Simulation summary

formula & theory & remark & result \\
\hline
Pnma SrV2O6(100) on C2/m AlNbO4(001) & r2SCAN+rVV10 with HSE06 band edges & - & valence band offset of SrV$_{2}$O$_{6}$ with respect to AlNbO$_{4}$ -2.24 eV; conduction band offset of SrV$_{2}$O$_{6}$ with respect to AlNbO$_{4}$ -3.15 eV \\
cubic ruthenium monosilicide (100)/silica(001) (I$\bar{4}$2d) heterojunction & r2SCAN+rVV10 with HSE06 band edges & - & valence band offset of RuSi with respect to SiO$_{2}$ 4.72 eV; conduction band offset of RuSi with respect to SiO$_{2}$ -2.41 eV \\
monoclinic hafnium oxide (11$\bar{1}$)/tetragonal iron(II) fluoride (110) heterojunction & r2SCAN+rVV10 with HSE06 band edges & - & valence band offset of HfO$_{2}$ with respect to FeF$_{2}$ -2.46 eV; conduction band offset of HfO$_{2}$ with respect to FeF$_{2}$ -0.51 eV \\
tetragonal CdZnTe$_{2}$(100) [zincblende (110)]/chalcopyrite silver indium telluride (110) heterojunction & r2SCAN+rVV10 with dielectric-dependent hybrid r2SCAN band edges & not checked against measurements & valence band offset of CdZnTe$_{2}$ with respect to AgInTe$_{2}$ -0.27 eV; conduction band offset of CdZnTe$_{2}$ with respect to AgInTe$_{2}$ 0.62 eV \\